Within RPBE//rev-vdW-DF2, CO/Ti5Si3(0001) with mixed Si/Ti termination (remark: the same calculation in rev-vdW-DF2 missed its lab check; the program warned about an electronic state) is found to have an adsorbate binding energy (negative = attractive) of -1.80 eV and a reaction energy to form it from the gases CH4, H2O and H2 of 0.92 eV.
An ordered monolayer of the aminosilane C15H36N2Si (O-H* + R-SiMe2(NMe2) → O-SiMe2R* + HNMe2, R = 11-aminoundecyl) on hydroxylated α-Al2O3(0001) (15.3 bridging OH/nm²) (3.41 × 10¹⁴ molecules/cm², 2 per cell) was studied in r²SCAN+rVV10 on rev-vdW-DF2 geometries (remark: not checked against measurements), where its ΔE_rxn per molecule (vs uncoated surface + gas, negative if favourable) equals -0.24 eV.
The Sc_Hf-W_Hf complex in m-hafnium(IV) oxide (charge +2, spin 1/2, about C1 symmetry, nucleus: Hf with 7 O at 2.04 to 2.25 Å, 2.25 Å from the atom with the most spin) was studied in r²SCAN on HSE06 geometries, where its integrated spin magnetization in the atom's Voronoi volume equals -0.012 electrons.
interstitially incorporated H close to where the SiO2 film meets the 4H-SiC(11-20) substrate (d = 2.2 Å from interface 1 into a-SiO2, bonding: 1 O (q = +1), 1 O (q = -1)) was studied in HISS (remark: one site in one model; includes a wider rearrangement of the stack; the defect moves or rebonds away from this site; the H stays a proton, with its electrons on the stack's own atoms; its depth differs with its charge; the same calculation in HSE06 missed its lab check), where its effective correlation energy U_eff at charge state 0 equals -1.71 eV.